Simulation summary

Formula & Symmetry & Case & Theory & Remark & Result \\
\hline
Al2MoN4 & I-42d & (112) surface & r²SCAN & may be polar & specific surface energy 2.10 J m-2 \\
La6MoO12 & R-3 & - & strained cells' stresses (r2SCAN) & - & longitudinal modulus used as AMSET input 202 GPa \\
monoclinic WNiB₂ & C2/m & - & r²SCAN & - & bulk modulus K 307 GPa \\
orthorhombic disodium selenate (Na₂SeO₄) & Cmcm & - & HSE06 & - & theoretical E_gap 5.62 eV \\
Ba6CdMn4O15 & R32 & temperature: 300 & Boltzmann equation in PET-OMat, on a structure that the potential relaxed and DFT didn't & - & ratio of coherences' conductivity κ_C to total lattice thermal conductivity at 300 K (Boltzmann equation, machine-learned force field) 22.70 %; four-phonon scattering fraction for heat-carrying phonons at 300 K (BTE, MLIP) 6.3 %; MFP below which phonons contribute 50% of κ_lat at 300 K (ML potential, BTE) 16.6 nm; a-axis lattice thermal conductivity at 300 K (BTE, machine-learned potential) 1.53 W/(m·K); MLIP-BTE κ_l ∥ b at 300 K 1.53 W/(m·K); phonon thermal conductivity along the c axis at 300 K from the BTE with an ML potential 2.66 W/(m·K) \\
orthorhombic LuYCo₄ & Immm & - & r²SCAN & - & maximum atomic magnetic moment μ_max 1.63 Bohr magnetons; saturation magnetization 0.00 T; unsigned degree of spin polarisation at E_F 0.00 %; energy by which FM order is favored over the best competing order -42 meV per magnetic atom \\
monoclinic NiVO₂ & P2₁/m & double counting: following, bands: r2scan, kelvin: 600 & r2SCAN+DMFT at 600 K & - & resistivity change with the assumed scattering rate scaled by 0.1 18 %; paramagnetic-state electron thermal conductivity at 600 K from dynamical mean-field theory 5.0 W/(m·K) \\
filled skutterudite BaFe₄P₁₂ & - & - & r²SCAN & - & enthalpy of formation -0.43 eV atom⁻¹ \\
orthorhombic Ge₂As₂S₇ & Pna2₁ & - & r²SCAN & - & bulk modulus K 6 GPa \\
GaRh3O6 & R-3 & - & r²SCAN & - & atomic volume 10.4 Å³/atom \\
hexagonal WSbI & P6₃mc & (101̄3) face & r2SCAN+rVV10 & may be polar & specific surface energy 0.24 J m-2 \\
cubic MgMnNi₄Ge₂ & Fd3̄m & - & r2SCAN, Reuss's bound at 300 K & - & r2SCAN-calculated K_Reuss at 300 K 142.1 GPa \\